Calculated properties

gas-phase ion-pair formation e⁻ + AlBr3(NCMe) → AlBr3⁻ + MeCN⁺ + e⁻, NCMe: acetonitrile / PBE0-D3(BJ)//ωB97X-D3(BJ) (remark: not checked against measurements) / E_th (thermochemical, 0 K) 11.37 eV
H-loss channel forming SiH2(OCH2CF3)⁻ in DEA to gaseous SiH3(OCH2CF3) / r2SCAN-D4//ωB97X-D3(BJ) (remark: not checked against measurements) / E_th (thermochemical, 0 K) 2.11 eV
gas-phase dissociative electron attachment e⁻ + AlH2(OEt) → AlH2⁻ + OEt / r2SCAN-D4//ωB97X-D3(BJ) (remark: not checked against measurements; a structure keeps a stray imaginary mode) / E_th (thermochemical, 0 K) 3.70 eV
reaction FeOF2(g) + e⁻ → FeOF⁺(g) + F⁻(g) + e⁻ / CCSD(T)//ωB97X-D3(BJ) (remark: not checked against measurements; some of this molecule's thresholds have a large triples correction; a ground state's spin is unsure; spin-contaminated) / E_th (thermochemical, 0 K) 10.97 eV
gas-phase ion-pair formation e⁻ + Ru(C6H6)(chd) → Ru(C6H6)⁻ + chd⁺ + e⁻, chd: 1,3-cyclohexadiene / PBE0-D3(BJ)//ωB97X-D3(BJ) (remark: not checked against measurements) / E_th (thermochemical, 0 K) 10.87 eV
the gas-phase dissociative electron attachment e⁻ + AuMe(N2) → Au(N2) + CH3⁻ / B2GP-PLYP-D3(BJ)//ωB97X-D3(BJ) (remark: not checked against measurements; a ligand is only loosely held, with no true bond) / E_th (thermochemical, 0 K) 3.27 eV
gas-phase ion-pair formation e⁻ + Hdmap → (CH3)2NCH2CHCH3⁺ (rearranged) + OH⁻ + e⁻, parent molecule: 1-dimethylamino-2-propanol / PBE0-D3(BJ)//ωB97X-D3(BJ) (remark: not checked against measurements) / E_th (thermochemical, 0 K) 7.24 eV
appearance of Cl⁺ from gaseous SnOCl under electron impact (co-products: SnO + 2 e⁻) / PBE0-D3(BJ)//ωB97X-D3(BJ) (remark: not checked against measurements) / E_th (thermochemical, 0 K) 15.07 eV